Computed values

* ordered In0.5Ga0.5S in Pmn21, uniaxial strain ∥ [010]: -1.6%: PBEsol (remark: doubtful: it relaxed to a cell whose proportions differ from the given one's by over 8%) energy relative to the unstrained cell 1.793 meV/atom, uniaxial stress, positive in tension -1.691 GPa
* ordered Mg0.6Zn0.4Te in I-4m2, uniaxial strain ∥ [001]: +0.75%: LDA energy relative to the unstrained cell 0.176 meV/atom, uniaxial stress, positive in tension 0.248 GPa
* Y2AlSi2 in Immm, +1% biaxial strain parallel to (001), zero out-of-plane strain: PET-OMAD-S (machine-learned potential) energy relative to the unstrained cell 2.517 meV/atom, mean in-plane stress, positive in tension 1.992 GPa
* ordered Mg0.6Zn0.4Se0.4Te0.6 in R3m, +2% isotropic strain within the (10-10) plane: PBEsol energy relative to the unstrained cell 5.122 meV/atom, mean in-plane stress, positive in tension 1.428 GPa
* CsCaP in P4/nmm, +1% isotropic strain within the (001) plane: optB88-vdW energy relative to the unstrained cell 1.037 meV/atom, mean in-plane stress, positive in tension 0.470 GPa
* chalcopyrite magnesium silicon phosphide in I-42d, uniaxial strain ∥ [001]: -2.25%: WC energy relative to the unstrained cell 0.886 meV/atom, uniaxial stress, positive in tension -0.579 GPa
* RbSc2Cl7 in Cmmm, +1.5% isotropic strain within the (001) plane: r²SCAN+D3(BJ) energy relative to the unstrained cell 3.696 meV/atom, mean in-plane stress, positive in tension 1.466 GPa
* Hf2RuCu in Fm-3m, uniaxial strain ∥ [110]: -1.6%: PET-OMAD-S (machine-learned potential) energy relative to the unstrained cell 1.734 meV/atom, uniaxial stress, positive in tension -2.088 GPa
* HgTl2PbCl4 in C2/m, -3% isotropic strain within the (100) plane: SevenNet-l3i5 (machine-learned potential) energy relative to the unstrained cell 2.787 meV/atom, mean in-plane stress, positive in tension -0.461 GPa
* ordered Cd0.2Mg0.8S0.8Se0.2 in I-4m2, -1.5% isotropic strain within the (110) plane: optB86b-vdW energy relative to the unstrained cell 1.755 meV/atom, mean in-plane stress, positive in tension -0.757 GPa
* NaLiCdO2 in C2/m, +0.75% isotropic strain within the (001) plane: MACE-MPA-0 (machine-learned potential) energy relative to the unstrained cell 0.584 meV/atom, mean in-plane stress, positive in tension 0.896 GPa
* Si5C3 in I-42m, uniaxial strain ∥ [001]: -1.5%: MS-PBEl energy relative to the unstrained cell 2.098 meV/atom, uniaxial stress, positive in tension -3.478 GPa
* zinc-blende cadmium(II) sulfide, uniaxial strain ∥ [001]: -1%: r2SCAN energy relative to the unstrained cell 0.202 meV/atom, uniaxial stress, positive in tension -0.252 GPa
* thallium hexafluoroarsenate in R-3, -3% isotropic strain within the (11-20) plane: PBEsol energy relative to the unstrained cell 3.391 meV/atom, mean in-plane stress, positive in tension -1.285 GPa
* ordered Al0.5In0.5N in P-4m2, uniaxial strain ∥ [100]: +1%: r²SCAN+D3(BJ) energy relative to the unstrained cell 0.933 meV/atom, uniaxial stress, positive in tension 2.312 GPa
* Ca2SnTe3 in Immm, uniaxial strain ∥ [010]: -2%: r2SCAN energy relative to the unstrained cell 4.418 meV/atom, uniaxial stress, positive in tension -2.248 GPa
* Cd2Sn2As2BiSb in C2, uniaxial strain ∥ [100]: -1.2%: r2SCAN energy relative to the unstrained cell 0.635 meV/atom, uniaxial stress, positive in tension -0.517 GPa
* CoNi3 in R-3m, +2.4% isotropic strain within the (0001) plane: EAM (force field) energy relative to the unstrained cell 10.81 meV/atom, mean in-plane stress, positive in tension 6.372 GPa
* KTlPb2Cl6 in R3, +1% isotropic strain within the (10-10) plane: PBEsol energy relative to the unstrained cell 0.408 meV/atom, mean in-plane stress, positive in tension 0.198 GPa
* Sr3PbSe4 in P4/mmm, +1% isotropic strain within the (001) plane: r²SCAN+rVV10 energy relative to the unstrained cell 2.291 meV/atom, mean in-plane stress, positive in tension 1.191 GPa
* Ga2AlBN4 in P-42m, -0.75% isotropic strain within the (001) plane: SOGGA energy relative to the unstrained cell 1.233 meV/atom, mean in-plane stress, positive in tension -2.669 GPa
* TiSiC2 in P-4m2, uniaxial strain ∥ [110]: -0.5%: r2SCAN energy relative to the unstrained cell 0.101 meV/atom, uniaxial stress, positive in tension -0.520 GPa
* L12 Pt3In, uniaxial strain ∥ [001]: +3.6%: PBEsol (remark: doubtful) energy relative to the unstrained cell 10.95 meV/atom
* ordered Hf0.5Zr2.5Rh2Cu in I4mm, +1.5% isotropic strain within the (110) plane: PET-OMat-S (machine-learned potential) energy relative to the unstrained cell 0.149 meV/atom, mean in-plane stress, positive in tension -0.247 GPa